When the (131) surface of NbGaSi (space group Cmcm) is calculated with the study of adsorption in HSE06+D4 (starting from r²SCAN's structures), the oxygen adsorption energy E_ads at the HSE06-D4 level is -1.155 eV.
We ran the study of adsorption in HSE06+D4 (starting from r²SCAN's structures) on orthorhombic Ta₃W₂Os(010) (space group Cmmm, no. 65) and found that its oxygen adsorption energy E_ads at the HSE06-D4 level is -2.29 eV.
When monoclinic Sc₂Ti₂N₃(311̄) (space group C2/m, no. 12) is calculated with the study of adsorption in HSE06+D4 (starting from r²SCAN's structures), the oxygen adsorption energy E_ads at the HSE06-D4 level is -3.11 eV.
When tetragonal Sc₃MgAg₄(001) (space group P4/mmm, no. 123) is calculated with the study of adsorption in HSE06+D4 (starting from r²SCAN's structures), the oxygen adsorption energy E_ads at the HSE06-D4 level is -1.53 eV.